formula & symmetry & case & theory & remark & result \\
\hline
three-Ga-backed As dangling-bond trap near the HfO$_2$-on-GaAs(110) interface & - & 1.2 Å into the GaAs from interface 2, the lower (110) face of GaAs against HfO2, total charge 0, reaction: As• + HF → As-F + H & DFT-r2SCAN & one path at one site in one model; the dangling bond's spin starts on another atom; the released atom ends up bonded, not free; an end point may not be fully relaxed; the path dips below its start; the reactants have a lower arrangement; not checked against measurements & energy of the initial state relative to the neutral dangling bond alone and HF in the gas 0.21 eV \\
(100) ScF$_3$ at the fivefold site & - & ligand transfer F* + BBr3 → Br* + BFBr2, which hands Br to a top Sc atom (originally bonded to 5 F), 1.62 nm² surface cell & rev-vdW-DF2//r²SCAN+rVV10 & not checked against measurements & energy of the most strongly bound state found (relative to the separated reactants) -1.83 eV; reaction energy (from the most strongly bound state found to the separated products) 1.27 eV \\
clean Cu(111) & - & surface Cu atom (bonded to 9 Cu, and to W of the adsorbate; level with the adsorbate-free surface's top heavy atom; one of 2 alike) beside the adsorbed product of the step W(CO)6 → W(CO)5* + CO*, adsorbate coverage of 1.14 per nm² & r²SCAN ΔSCF on r²SCAN+rVV10 geometries & its lab check passed, but had no case like this; the product may have lower forms & core-level Cu 2p3/2 binding energy (from the Fermi level, calibrated to one measured line) 932.75 eV; core-level Cu 2p3/2 binding-energy shift (relative to the substrate's own line) -0.05 eV; initial-state part of the Cu 2p3/2 shift (relative to the substrate's own line) -0.05 eV; final-state (screening) part of the Cu 2p3/2 shift (relative to the substrate's own line) 0.00 eV \\
clean W(110) & - & Ni atom (in C3NiO3; bonded to 3 C, and to 3 W of the surface) of the adsorbed product of the step Ni(CO)4 → Ni(CO)3* + CO*, adsorbate coverage of 0.88 per nm² & PBEsol ΔSCF on r²SCAN+rVV10 geometries & not checked against measurements; the product may have lower forms; less sure for a transition metal in a compound & core-level Ni 2p3/2 binding-energy shift (relative to Ni bonded to 4 C in gaseous Ni(CO)4, after adding the adsorbate-free surface's work function) -3.38 eV \\
RuO$_4$ adsorbed on germanium (100)-(2×1) terminated with one Cl per dimer atom & - & not dissociated, surface concentration 0.78E14 cm-2 & ωB97M-V//r²SCAN+rVV10 & not checked against measurements; at best metastable, as a reacted form is lower in r2SCAN+rVV10; a bond of the surface opens & adsorption energy (negative if bound) -2.03 eV \\
wurtzite gallium(III) nitride & No. 186 & complex formed by Ga-site Zn and Ga-site Fe, charge 0, spin 2, about C1 symmetry, nucleus: Ga with 4 N at 1.94 to 1.97 Å, 3.21 Å from the atom with the most spin & DFT-HSE06 & the isotropic part lacks core polarization & principal ⁶⁹Ga hyperfine value (smallest in size) 11.4 MHz; principal ⁶⁹Ga hyperfine value (middle in size) 12.2 MHz; principal ⁶⁹Ga hyperfine value (largest in size) 15.8 MHz \\
cubic cadmium(II) telluride & - & Cd-site Pb, charge +2, atom: Cd with 4 Te at 2.81 to 2.93 Å, 4.7 Å from the defect & r²SCAN ΔSCF & such values missed their lab check, which had only other elements; less sure, as charge may have moved towards the hole & core-level Cd 3d binding-energy shift (relative to the perfect crystal) 0.53 eV; final-state (screening) part of the Cd 3d shift (relative to the perfect crystal) -0.03 eV \\
amorphous multicomponent oxide with In, Ga and Zn cations in a mole ratio of 10:1:1 & - & O atom (bonded to 4 In at 2.13 to 2.46 Å), melt-quench model no. 7, without defects & r²SCAN with semicore states & such values missed their lab check; a learned potential made the glass & quadrupole coupling C_Q of ¹⁷O -3.82 MHz \\
amorphous multicomponent oxide with In, Ga and Zn cations in a mole ratio of 3:1:2 & - & O atom (bonded to 2 In and 2 Zn; 3.40 Å from the defect) at interstitial H (charge +1; as a hydroxyl; nearest metals Zn at 2.4 Å, Zn at 2.5 Å, Zn at 2.7 Å, Zn at 2.8 Å and Ga at 3.1 Å) & DFT-r2SCAN & not checked against measurements; a learned potential made the glass; without the cell's charged background, about 0.2 eV higher per unit of positive charge; with the core hole its sign may differ & initial-state O 1s binding-energy shift (relative to its element's mean in the defect-free film) 0.15 eV; initial-state O 1s binding-energy shift (relative to the same atom without the defect) -0.18 eV \\
hydroxylated α-cristobalite SiO$_2$(101) (single silanols, 4.9 OH/nm²) & - & band of the O-H stretch of weakly hydrogen-bonded OH bonded to Si (the higher in wavenumber of 2 such; 2 modes per cell) at the reacting site before the step O-H* + Hf(OEt)4 → O-Hf(OEt)3* + EtOH, cell area 1.6 nm² & rev-vdW-DF2 & such values missed their lab check in r2SCAN+rVV10 & harmonic wavenumber (intensity-weighted mean) 3622 cm-1 \\
V_O with added H near the a-HfO$_2$/a-SiO$_2$ interface & - & 0.8 Å deep in a-SiO$_2$, measured from interface 1 & DFT-r2SCAN & one site in one model; includes a wider rearrangement of the stack; the same calculation in HSE06 missed its lab check & transition level above valence band of amorphous HfO2 (+1/-1) 2.86 eV \\
alpha-Al2O3 & R-3c & Ca on Al's site next to La on Al's site, charge -1, atom: O with 2 Al at 1.78 to 1.89 Å, 1 La at 2.12 Å and 1 Ca at 2.24 Å, 2.1 Å from the defect & HSE06 ΔSCF on r²SCAN geometries & such values missed their lab check & core-level O 1s binding-energy shift (relative to the perfect crystal) -1.60 eV \\
the gas-phase dissociation Zr(NHtBu)(OMe)3 → Zr(NHtBu)(OMe)2 + OCH3 & - & - & r²SCAN-D4//ωB97X-D3(BJ) & not checked against measurements & bond dissociation energy at 0 K 4.60 eV \\
freestanding Hf$_{0.5}$Zr$_{0.5}$O$_2$ membrane with (100) faces and 6 cation layers, derived from the polar oIII polymorph (Pca2_1) & - & polar axis ∥ c, Hf–Zr alternating planes, 1×2 cell, bare, 1 Mg on Hf and 1 V_O per 51 Å² cell, dopants one cation layer beneath the surface at the lower-vacuum-level face (as found before doping) & one-shot HSE06 on r²SCAN+rVV10 orbitals and geometries & not checked against measurements; the k-mesh can miss a band edge & ionisation energy (face with the higher vacuum level before doping) 8.36 eV; ionisation energy (face with the lower vacuum level before doping) 8.43 eV; electron affinity (face with the higher vacuum level before doping) 2.97 eV; electron affinity (face with the lower vacuum level before doping) 3.04 eV; calculated band gap (counting any surface states) 5.4 eV \\
Al-segregated Rh(111)/Ti(0001) coincidence interface & - & most stable site, 1 solute atom per 1.00 nm² of interface area, commensurate at 16:13 surface cells, rotation 13.9°, ε(Ti) = 1.6% and 1.6% & DFT-r2SCAN & an idealized interface, with no sites tried inside the Ti & shortest Al-Rh distance from the solute 2.65 Å; Bader charge of the Al solute 2.01 e; Hirshfeld magnetic moment of the Al solute 0.00 μB; Voronoi volume of the Al solute 14.0 Å³ \\
pristine p(2×2)-reconstructed Si$_{0.5}$Ge$_{0.5}$(100) slab with tilted dimers after Cl adsorption at 3.3 per nm² & - & reaction HCl(g) → Cl(surface) + 1/2 H2(g), 1.23 nm² surface cell & rev-vdW-DF2//r²SCAN+rVV10 & r2SCAN+rVV10 missed its lab check on metals; one random arrangement of the alloy & mean reaction energy (from zero up to this coverage) -1.52 eV \\
reaction Ru(hfac)2(CO)2* → Ru(hfac)(CO)2* + hfac* on Ru(0001) precovered with 5.0 O per nm² & - & 1.59 nm² cell, hfac: hexafluoroacetylacetonate & harmonic transition-state theory on r²SCAN+rVV10//rev-vdW-DF2 & the same calculation in rev-vdW-DF2 missed its lab check on clean surfaces' barriers; the barrier may be too high, as the path starts above the reactants' lowest state; any barrier to entering the layer is left out; DFT didn't follow the whole path; may be too fast, as any rise to the separated fragments isn't counted & log10 of the reaction probability per collision from the gas (300 °C, if the layer doesn't block it) 0.0 \\
amorphous multicomponent oxide with In, Ga and Zn cations in a mole ratio of 2:3:1 & - & O atom (bonded to 2 In and 1 Ga; 3.50 Å from the defect) at interstitial H (charge +1; as a hydroxyl; nearest metals Ga at 2.4 Å, Ga at 2.5 Å, Ga at 3.2 Å, Ga at 3.2 Å and In at 3.5 Å) & DFT-r2SCAN & such values missed their lab check; a learned potential made the glass; includes a lasting rearrangement of the glass & quadrupole coupling C_Q of ¹⁷O 5.63 MHz; field-gradient asymmetry η 0.23 \\
a-InGaO (In:Ga = 2:1) & - & O atom (bonded to 4 In; 3.71 Å from the defect) at an O vacancy (charge +2; the missing O was bonded to 2 In and 1 Ga; nearest metals Ga at 1.9 Å, In at 2.5 Å, In at 2.8 Å, In at 3.2 Å and In at 3.6 Å) & DFT-r2SCAN & not checked against measurements; a learned potential made the glass; includes a lasting rearrangement of the glass; without the cell's charged background, about 0.2 eV higher per unit of positive charge; with the core hole its sign may differ & initial-state O 1s binding-energy shift (relative to its element's mean in the defect-free film) -0.53 eV; initial-state O 1s binding-energy shift (relative to the same atom without the defect) -0.12 eV \\
monoclinic hafnium dioxide & - & complex formed by a Li interstitial and Hf-site Ti, most stable geometry for each charge state & DFT-HSE06 & not checked against measurements & lowest principal value of the elastic dipole (positive if it expands the crystal) (charge +1, Fermi level at the valence band top) -10.6 eV; middle principal value of the elastic dipole (positive if it expands the crystal) (charge +1, Fermi level at the valence band top) 1.1 eV; highest principal value of the elastic dipole (positive if it expands the crystal) (charge +1, Fermi level at the valence band top) 1.3 eV \\
gaseous SiF4(NMe3) & - & name: tetrafluoro(trimethylamine)silicon & binary-encounter-Bethe (BEB) theory on Hartree-Fock orbitals with an ωB97M-V threshold & this method missed its lab check & peak total electron-impact ionization cross section 15.0 Å² \\
CH$_3$CH$_2$I* dissociation to CH$_2$CH$_2$I* + H* on Cl/Mo(110) with 8.9 Cl atoms/nm² & - & surface cell area 1.12 nm² & RPBE//rev-vdW-DF2 & the barrier may be too high, as the path starts above the reactants' lowest state; the layer rearranges into a higher form than its reference, and a lower one may exist; the clean surface's value is doubtful; it binds differently on the clean surface & energy of the transition state less that on the clean surface, both relative to the gas 3.11 eV \\
Cr segregated to the coincidence interface between Ru(0001) and Ta-terminated TaN(0001) in the WC structure & - & most compressed Ru site substituted (one solute per 1.01 nm²), 16:13 commensurate cells, misorientation 13.9°, TaN strains 2.2% and 2.2% & DFT-r2SCAN & not checked against measurements; an idealized interface, with no sites tried inside the TaN & segregation energy from a substitutional site in bulk Ru (negative if bound) -0.07 eV \\
PtAl2 & Fm-3m & Pd migration by the vacancy mechanism, on Al's site, paired with a vacancy of Al & RPBE on r²SCAN geometries & not checked against measurements; activation energies built on it missed their lab check & migration barrier (in all three dimensions) 1.30 eV; top of the highest hop in which the guest moves (above the lowest guest-vacancy pair) 1.30 eV \\
TiN (titanium mononitride) & No. 225 & (7 11 9) surface plane, stepped surface vicinal to Ti-ended (111), unreconstructed, PBEsol ground-state edge termination at mid-range μ, 3-fold coordinated Ti as least-coordinated atom, 1 more N atom per period than bulk and terraces & RPBE on rescaled PBEsol geometries & not checked against measurements & surface energy (chemical potentials midway between the pure elements' limits) 2.9 J/m² \\
ordered Mg$_{0.75}$Cd$_{0.25}$Te & No. 215 & Cd-site Ag, chemically ordered alloy & DFT-HSE06 & a further charge may be stable & highest stable charge 0.00 e; lowest stable charge -1 e \\
reaction Ti(CH3)2Cp2* → Ti(cyclo[CCHCHCHCH])(CH3)2(Cp)* + H* on Si-terminated C54-TiSi2(111) precovered with 8.8 Si per nm² & - & surface cell area 1.82 nm² & rev-vdW-DF2 & this method missed its lab check on clean surfaces' barriers; a pose with a barely broken bond is lower; an adsorbed state may be short-lived; the search may have missed a lower arrangement of the layer & activation barrier from the adsorbed reactant 0.84 eV \\
bare AlN(10-10) surface & - & ordered monolayer of the phosphonic acid C11H26NO3P (R-PO(OH)2 → RPO3H* + H*, R = 11-aminoundecyl, H* on a surface anion), molecular coverage 2.59 nm⁻², 2 per periodic cell & rev-vdW-DF2 & protons moved, so the layer isn't quite the equation's product & number of gauche bonds in the tails 0 per cell; mean number of bonds to the surface 2 per molecule; mean bond length from the molecule's O to the surface's Al 1.76 Å \\
diamond cubic elemental silicon & No. 227 & complex formed by a substitutional Sn dopant and a substitutional S dopant, charge +1, spin 1/2, about C3v symmetry, nucleus: Si with 4 Si at 2.36 Å, 5.85 Å from the atom with the most spin, mean of 3 alike & DFT-HSE06 & probably depends on the cell's size; the isotropic part lacks core polarization & isotropic ²⁹Si hyperfine coupling a -13.3 MHz; axial ²⁹Si hyperfine coupling b (A∥ = a + 2b) -0.34 MHz \\
bare tetragonal SrTiO3(001), SrO-ended & - & ordered monolayer of the carboxylic acid C11H5F17O2 (R-COOH → RCOO* + H*, R = 1H,1H,2H,2H-perfluorodecyl, H* on a surface anion), molecular coverage 2.2 nm⁻², 2 per periodic cell & rev-vdW-DF2 & this kind of calculation missed its lab check & monolayer thickness (from the uncoated surface's top atom to the molecules', not counting H) 10.6 Å \\
the gas-phase oxidative addition Rh(C2H4)2(acac) + H2S → RhH(C2H4)2(acac)(SH) & - & acac: acetylacetonate & transition-state theory with Eckart tunneling on r²SCAN-D4//ωB97X-D3(BJ) & the same calculation in ωB97M-V missed its lab check on rates; may be far slower at low pressure & log10 of the rate constant in cm³ molecule⁻¹ s⁻¹ (100 °C, high-pressure limit) -19.0; log10 of the rate constant in cm³ molecule⁻¹ s⁻¹ (200 °C, high-pressure limit) -17.7; log10 of the rate constant in cm³ molecule⁻¹ s⁻¹ (300 °C, high-pressure limit) -16.8; log10 of the rate constant in cm³ molecule⁻¹ s⁻¹ (400 °C, high-pressure limit) -16.2 \\
ordered In$_{0.25}$Al$_{0.75}$P & No. 215 & C interstitial, chemically ordered alloy & DFT-HSE06 & - & distance from the C atom to its nearest neighbour, P (charge +2) 1.76 Å; distance from the C atom to its nearest neighbour, P (charge +1) 1.79 Å; distance from the C atom to its nearest neighbour, P (charge 0) 1.77 Å; distance from the C atom to its nearest neighbour, P (charge -1) 1.78 Å; distance from the C atom to its nearest neighbour, P (charge -2) 1.84 Å \\